Computed values

Compound & Symmetry & Theory & DOS within ~0.2 eV of E$_F$ [states/eV per atom] \\
\hline
PbPd$_5$ & #155 & AM05 & 0.699 \\